crystal	symmetry	case	method	remark	result
hexagonal Kr	P6₃/mmc	under uniaxial strain of -1% in the [11̄00] direction	DFT (LDA)	-	lowest optical phonon at the zone centre (negative if imaginary) 29.48 cm⁻¹
CuAgMgSiSe2Te2	C2	-	PET-OMat-S (machine-learned potential)	-	lowest optical phonon at the zone centre (negative if imaginary) 37.54 cm⁻¹
tetragonal Pb₄Ti₅	I4/mmm	-	MACE-MPA-0 (machine-learned potential)	-	lowest optical phonon at the zone centre (negative if imaginary) 20.21 cm⁻¹
hexagonal SnInTa₄C₂	P6̄m2	-	DFT-PBEsol	-	lowest optical phonon at the zone centre (negative if imaginary) 53.57 cm⁻¹
Na4GaBr5	C2/m	-	PET-OMat-S (machine-learned potential)	-	lowest optical phonon at the zone centre (negative if imaginary) 45.94 cm⁻¹
tetragonal CuW₂Ti	P4mm	-	DFT-PBEsol	-	lowest optical phonon at the zone centre (negative if imaginary) 137.9 cm⁻¹
PtRh5Al6	Cmmm	-	PET-OMat-S (machine-learned potential)	-	lowest optical phonon at the zone centre (negative if imaginary) 100.7 cm⁻¹
trigonal In₂Au₂Pd	P3̄m1	-	PET-OMat-S (machine-learned potential)	-	lowest optical phonon at the zone centre (negative if imaginary) 38.88 cm⁻¹
tetragonal Pb₂OSe	P4/nmm	-	BEEF-vdW	-	lowest optical phonon at the zone centre (negative if imaginary) -65.03 cm⁻¹
tetragonal BAl₄P₄As	I4̄	-	DFT-PBEsol	-	lowest optical phonon at the zone centre (negative if imaginary) 138.5 cm⁻¹; mean electronic relative permittivity 9.682; long-wavelength refractive index (mean over directions) 3.112
triclinic C₁₀H₈Br₂Cl₂N₂Pt	P1̄	P = 4 GPa	HSE06+D3(BJ)	-	lowest optical phonon at the zone centre (negative if imaginary) 53.51 cm⁻¹
monoclinic MoTiY₂CSi₂	Cm	-	PET-OMat-S (machine-learned potential)	-	lowest optical phonon at the zone centre (negative if imaginary) 135.0 cm⁻¹
cubic InIr₇	Fm3̄m	-	PET-MAD-S 1.6 (machine-learned potential)	-	lowest optical phonon at the zone centre (negative if imaginary) 79.38 cm⁻¹
monoclinic Fe₄Mn	C2/m	-	MEAM (force field)	-	lowest optical phonon at the zone centre (negative if imaginary) 122.8 cm⁻¹
rhombohedral RhLa₂CaO₆	R3̄	-	DFT-r2SCAN	-	lowest optical phonon at the zone centre (negative if imaginary) -971.3 cm⁻¹
rhombohedral Ga₆InSb₄As₃	R3m	-	PET-OMat-S (machine-learned potential)	-	lowest optical phonon at the zone centre (negative if imaginary) 25.39 cm⁻¹
hexagonal Cu₂Co₃Ba	P6/mmm	-	MACE-MPA-0 (machine-learned potential)	-	lowest optical phonon at the zone centre (negative if imaginary) 25.60 cm⁻¹
monoclinic C₄H₃N₃	Pc	P = 6 GPa	PET-OMat-S+D3(BJ) (machine-learned potential)	-	lowest optical phonon at the zone centre (negative if imaginary) 98.69 cm⁻¹
cubic ScBa₃O	Pm3̄m	-	WC	-	lowest optical phonon at the zone centre (negative if imaginary) 54.53 cm⁻¹
rhombohedral AuScTe₂	R3̄m	-	DFT-PBEsol	-	lowest optical phonon at the zone centre (negative if imaginary) 47.00 cm⁻¹
Pb2SO	Pmma	-	MACE-MPA-0 (machine-learned potential)	-	lowest optical phonon at the zone centre (negative if imaginary) -187.8 cm⁻¹
monoclinic Ga₄Pt₂Mg₃	C2/m	-	PET-OMat-S (machine-learned potential)	-	lowest optical phonon at the zone centre (negative if imaginary) 62.29 cm⁻¹
NbIrSi	F-43m	-	DFT-PBEsol	-	lowest optical phonon at the zone centre (negative if imaginary) 234.8 cm⁻¹; birefringence (extraordinary less ordinary index) 0.000
monoclinic Au₆PdTi	C2/m	-	EAM (force field)	-	lowest optical phonon at the zone centre (negative if imaginary) 50.89 cm⁻¹
tetragonal GaAuS₂	I4̄2d	-	DFT-PBEsol	-	lowest optical phonon at the zone centre (negative if imaginary) -39.54 cm⁻¹
cubic MgFeMnV	F4̄3m	-	DFT-PBEsol	doubtful	lowest optical phonon at the zone centre (negative if imaginary) 207.3 cm⁻¹
tetragonal NiCuSr₂O₃Se	P4/nmm	-	MACE-MPA-0 (machine-learned potential)	-	lowest optical phonon at the zone centre (negative if imaginary) 31.97 cm⁻¹
InAl5SbAs5	Pmm2	-	DFT-PBEsol	-	lowest optical phonon at the zone centre (negative if imaginary) 36.61 cm⁻¹
CdZn5S4Te2	R3	-	DFT-PBEsol	-	lowest optical phonon at the zone centre (negative if imaginary) 50.60 cm⁻¹
tetragonal AlAgSiTe₄	I4̄	-	PET-OMAD-S (machine-learned potential)	-	lowest optical phonon at the zone centre (negative if imaginary) 45.21 cm⁻¹
tetragonal Ga₅PtRu₄	P4/mmm	-	DFT-PBEsol	-	lowest optical phonon at the zone centre (negative if imaginary) 50.09 cm⁻¹
orthorhombic Zn₂Hg₄MgS₇	Imm2	-	SevenNet-l3i5+D3(BJ) (machine-learned potential)	-	lowest optical phonon at the zone centre (negative if imaginary) 16.69 cm⁻¹